Computed values

PET-OMat-S (machine-learned potential) predicts that Hf₃Nb₄ in Fmm2, orthorhombic has a formation energy per atom of 0.09 eV per atom.